formula & space group & system & experiment & method & remark & result \\
\hline
Li2S & P42/mnm & - & Li2S (Fm-3m): density = 1.64 g/cm³ & r²SCAN+D3(BJ) & doubtful & ρ 1.452 g/cc; cell length a 5.199 Å; unit cell dimension c 3.887 Å \\
WS2 & - & sheet, -1% biaxial strain in its plane & - & hybrid DFT (HSE06) & - & calculated band gap Eg 2.55 eV \\